{"formula": "α-quartz silica", "case": "Ge_{Si}-Mg_{Si} complex, charge -1, spin 1/2, about C1 symmetry, nucleus: O with 1 Ge at 1.74 Å and 1 Mg at 1.97 Å, with the most spin", "xc": "HSE06", "remark": "HSE06, which gave the structure, may spread the hole too far", "p-orbital spin population in the atom's PAW sphere [electrons]": 0.458}
{"formula": "bare Rh(111) surface", "case": "surface Rh atom (bonded to 9 Rh, and to C of the adsorbate; 0.1 Å above the adsorbate-free surface's top heavy atom; one of 3 alike) beside the adsorbed product of the step NMe2* → NMe* + CH3* (earlier: NMe2 is adsorbed alone), adsorbed at a surface density of 1.01 × 10¹⁴ per cm²", "xc": "PBEsol ΔSCF on r2SCAN+rVV10 geometries", "remark": "its lab check passed, but had no case like this; the product may have lower forms", "Rh 3d5/2 binding energy (referenced to the Fermi level, calibrated to one measured line) [eV]": 306.96, "Rh 3d5/2 binding energy shift relative to the substrate peak [eV]": -0.26}
{"formula": "Cu segregated to the coincidence interface between W(001) and TiN(001)", "case": "minimum-energy site, areal solute density 1/0.80 nm⁻², commensurate 8:9 surface cells, θ = 45°, ε(TiN) = -0.2%, -0.2%", "xc": "r²SCAN", "remark": "an idealized interface, with no sites tried inside the TiN", "shortest Cu-Ti distance from the solute [angstrom]": 2.46, "shortest Cu-W distance from the solute [angstrom]": 2.54, "shortest Cu-N distance from the solute [angstrom]": 3.15, "net Bader charge of the Cu solute [e]": -0.60, "atomic volume of the Cu solute (Voronoi) [Å^3]": 15.2}
{"formula": "near-interface O vacancy in SiO2/Si(001)", "case": "a-SiO2 side, 3.1 Å from interface 2, site with 2 Si nearest neighbors", "xc": "r²SCAN", "remark": "one site in one model; one charge is only metastable; its rebonding leaves an atom further out short of a bond; the defect moves or rebonds away from this site; the same calculation in HSE06 missed its lab check", "defect level (0/-1) above E_V of silicon [eV]": 2.41}